First-principles data

NaV₂O₄ (space group C2/c, No. 15)
functional: r2SCAN+U shifted to the HSE06 gap
static index of refraction (electronic only): 2.51
electronic part of the relative permittivity (εel): 6.31
index of refraction n for 589 nm light: 2.17
Δn (long-wavelength limit): 1.137
refractive-index anisotropy at 589 nm: 0.684
optical absorption edge at 1 μm⁻¹ (direct transitions only): 1.24 eV

RbPbPrBr6 (space group P-31c)
functional: r2SCAN+rVV10 shifted to the HSE06 gap
static index of refraction (electronic only): 1.86
electronic part of the relative permittivity (εel): 3.44
index of refraction n for 589 nm light: 1.91
Δn (long-wavelength limit): 0.037
refractive-index anisotropy at 589 nm: 0.045
Abbe coefficient: 21

KLa₂AgS₄ (space group Cmcm, No. 63)
functional: r2SCAN+rVV10 shifted to the HSE06 gap
static index of refraction (electronic only): 2.33
electronic part of the relative permittivity (εel): 5.43
index of refraction n for 589 nm light: 2.47
Δn (long-wavelength limit): 0.076
refractive-index anisotropy at 589 nm: 0.092
optical absorption edge at 1 μm⁻¹ (direct transitions only): 2.71 eV

BaSrHfSnO₆ (space group F4̄3m, No. 216)
functional: r2SCAN shifted to the HSE06 gap
static index of refraction (electronic only): 1.95
electronic part of the relative permittivity (εel): 3.81
index of refraction n for 589 nm light: 1.98
Abbe coefficient: 45
optical absorption edge at 1 μm⁻¹ (direct transitions only): 6.31 eV
calculated absorption onset relative to the band gap: 0.49 eV

CdI2-type CoBr₂
functional: r2SCAN+U+rVV10 shifted to the HSE06 gap
static index of refraction (electronic only): 2.03
electronic part of the relative permittivity (εel): 4.13
index of refraction n for 589 nm light: 2.09
Δn (long-wavelength limit): 0.063
refractive-index anisotropy at 589 nm: 0.070
Abbe coefficient: 23

Mg₄ZrN₄ (space group P1̄, No. 2)
functional: r2SCAN shifted to the HSE06 gap
static index of refraction (electronic only): 2.31
electronic part of the relative permittivity (εel): 5.34
index of refraction n for 589 nm light: 2.43
Δn (long-wavelength limit): 0.088
refractive-index anisotropy at 589 nm: 0.092
optical absorption edge at 1 μm⁻¹ (direct transitions only): 2.77 eV

Tl₃WF₆ (space group C2/m, No. 12)
functional: r2SCAN+U shifted to the HSE06 gap
static index of refraction (electronic only): 1.91
electronic part of the relative permittivity (εel): 3.63
index of refraction n for 589 nm light: 1.98
Δn (long-wavelength limit): 0.038
refractive-index anisotropy at 589 nm: 0.073
optical absorption edge at 1 μm⁻¹ (direct transitions only): 2.13 eV

CsMnPuS3 (space group Cmcm)
functional: r2SCAN+rVV10 shifted to the HSE06 gap
static index of refraction (electronic only): 2.21
electronic part of the relative permittivity (εel): 4.87
index of refraction n for 589 nm light: 2.38
Δn (long-wavelength limit): 0.274
refractive-index anisotropy at 589 nm: 0.442
optical absorption edge at 1 μm⁻¹ (direct transitions only): 2.35 eV

C4H16Br6N2Sn (space group Pnnm)
functional: r2SCAN+rVV10 shifted to the HSE06 gap
static index of refraction (electronic only): 1.76
electronic part of the relative permittivity (εel): 3.11
index of refraction n for 589 nm light: 1.81
Δn (long-wavelength limit): 0.027
refractive-index anisotropy at 589 nm: 0.042
Abbe coefficient: 20

BaCa2Ti2H14 (space group I4/mmm)
functional: r2SCAN shifted to the HSE06 gap
static index of refraction (electronic only): 2.18
electronic part of the relative permittivity (εel): 4.75
index of refraction n for 589 nm light: 2.29
Δn (long-wavelength limit): 0.227
refractive-index anisotropy at 589 nm: 0.326
optical absorption edge at 1 μm⁻¹ (direct transitions only): 3.30 eV

C₁₅H₁₂AuNO₂ (space group P1̄, No. 2)
functional: r2SCAN+rVV10 shifted to the HSE06 gap
static index of refraction (electronic only): 1.90
electronic part of the relative permittivity (εel): 3.60
index of refraction n for 589 nm light: 1.98
Δn (long-wavelength limit): 0.502
refractive-index anisotropy at 589 nm: 0.586
Abbe coefficient: 13

Ba2SmMoO6 (space group P-1)
functional: r2SCAN+U shifted to the HSE06 gap
static index of refraction (electronic only): 2.20
electronic part of the relative permittivity (εel): 4.85
index of refraction n for 589 nm light: 2.28
Δn (long-wavelength limit): 0.055
refractive-index anisotropy at 589 nm: 0.052
optical absorption edge at 1 μm⁻¹ (direct transitions only): 3.07 eV

RbCdRhF₆ (space group Imma, No. 74)
functional: r2SCAN shifted to the HSE06 gap
static index of refraction (electronic only): 1.57
electronic part of the relative permittivity (εel): 2.45
index of refraction n for 589 nm light: 1.59
Δn (long-wavelength limit): 0.063
refractive-index anisotropy at 589 nm: 0.093
Abbe coefficient: 27

MgHfO₃ (space group R3c, No. 161)
functional: r2SCAN shifted to the HSE06 gap
static index of refraction (electronic only): 1.91
electronic part of the relative permittivity (εel): 3.65
index of refraction n for 589 nm light: 1.94
Δn (long-wavelength limit): 0.037
refractive-index anisotropy at 589 nm: 0.039
Abbe coefficient: 50

CsYP₂O₇ (space group P2₁/c, No. 14)
functional: r2SCAN shifted to the HSE06 gap
static index of refraction (electronic only): 1.58
electronic part of the relative permittivity (εel): 2.51
index of refraction n for 589 nm light: 1.60
Δn (long-wavelength limit): 0.017
refractive-index anisotropy at 589 nm: 0.019
Abbe coefficient: 70

SrBi₂S₄ (space group Pnma, No. 62)
functional: r2SCAN shifted to the HSE06 gap+SOC
static index of refraction (electronic only): 3.23
electronic part of the relative permittivity (εel): 10.5
index of refraction n for 589 nm light: 3.96
Δn (long-wavelength limit): 0.186
refractive-index anisotropy at 589 nm: 0.384
optical absorption edge at 1 μm⁻¹ (direct transitions only): 1.51 eV

Na₂CeCo₃F₁₂ (space group R3̄m, No. 166)
functional: r2SCAN+U shifted to the HSE06 gap
static index of refraction (electronic only): 1.47
electronic part of the relative permittivity (εel): 2.16
index of refraction n for 589 nm light: 1.49
Δn (long-wavelength limit): 0.011
refractive-index anisotropy at 589 nm: 0.016
optical absorption edge at 1 μm⁻¹ (direct transitions only): 2.92 eV

NbVO₅ (space group P4/nmm, No. 129)
functional: r2SCAN shifted to the HSE06 gap
static index of refraction (electronic only): 2.23
electronic part of the relative permittivity (εel): 4.95
index of refraction n for 589 nm light: 2.32
Δn (long-wavelength limit): 0.049
refractive-index anisotropy at 589 nm: 0.071
Abbe coefficient: 17

Ba₂MgFe₂B₂P₄O₁₈ (space group P1, No. 1)
functional: r2SCAN+U shifted to the HSE06 gap
static index of refraction (electronic only): 1.69
electronic part of the relative permittivity (εel): 2.85
index of refraction n for 589 nm light: 1.70
Δn (long-wavelength limit): 0.018
refractive-index anisotropy at 589 nm: 0.019
Abbe coefficient: 65

BaLaSi₄N₇ (space group P6₃mc, No. 186)
functional: r2SCAN shifted to the HSE06 gap
static index of refraction (electronic only): 2.17
electronic part of the relative permittivity (εel): 4.71
index of refraction n for 589 nm light: 2.22
Δn (long-wavelength limit): 0.005
refractive-index anisotropy at 589 nm: 0.007
Abbe coefficient: 31

Ca₅P₃F (space group P6₃/mcm, No. 193)
functional: r2SCAN shifted to the HSE06 gap
static index of refraction (electronic only): 2.73
electronic part of the relative permittivity (εel): 7.47
index of refraction n for 589 nm light: 3.18
Δn (long-wavelength limit): 0.087
refractive-index anisotropy at 589 nm: 0.086
optical absorption edge at 1 μm⁻¹ (direct transitions only): 1.52 eV

AgCrBr₄ (space group P2/m, No. 10)
functional: r2SCAN+U+rVV10 shifted to the HSE06 gap
static index of refraction (electronic only): 2.22
electronic part of the relative permittivity (εel): 4.92
index of refraction n for 589 nm light: 2.50
Δn (long-wavelength limit): 0.082
refractive-index anisotropy at 589 nm: 0.356
optical absorption edge at 1 μm⁻¹ (direct transitions only): 1.96 eV

Cs2PbHgO4 (space group C2)
functional: r2SCAN shifted to the HSE06 gap
static index of refraction (electronic only): 2.01
electronic part of the relative permittivity (εel): 4.03
index of refraction n for 589 nm light: 2.12
Δn (long-wavelength limit): 0.213
refractive-index anisotropy at 589 nm: 0.228
Abbe coefficient: 9.1

K₃Tb(PO₄)₂ (space group P2₁/m, No. 11)
functional: r2SCAN shifted to the HSE06 gap
static index of refraction (electronic only): 1.64
electronic part of the relative permittivity (εel): 2.69
index of refraction n for 589 nm light: 1.65
Δn (long-wavelength limit): 0.012
refractive-index anisotropy at 589 nm: 0.013
Abbe coefficient: 72